When InGa2Sb3 (I-4m2) is calculated with hybrid DFT (HSE06) (remark: doubtful: it includes the strain energy of another functional's geometry), the formation energy is -0.23 eV/atom.